DFT results

DFT-r2SCAN run on CaHf(BO₃)₂ (R-3), T = 600 K finished: frequency below which heat is carried (50%) = 63 cm-1, frequency below which heat is carried (90%) = 226 cm-1
DFT-r2SCAN run on DyZn₂ (Imma) finished: resistivity at 300 K (a) = 26 μΩ cm, resistivity at 300 K (b) = 39 μΩ cm, resistivity at 300 K (c) = 38 μΩ cm
r2SCAN + spin-orbit coupling run on CaLa4Cu6S10 (P-1) finished: undoped Seebeck coefficient with scattering by density of states (900 K) = 702 μV/K
DFT-r2SCAN run on Li2In (Cmcm) finished: resistivity at 300 K (a) = 16 μΩ cm, resistivity at 300 K (b) = 22 μΩ cm, resistivity at 300 K (c) = 11 μΩ cm